Simulation summary

| Compound | Symmetry | Method | Atomic volume [Å3/atom] |
|---|---|---|---|
| AlZn2 | Cmcm | r²SCAN | 15.7 |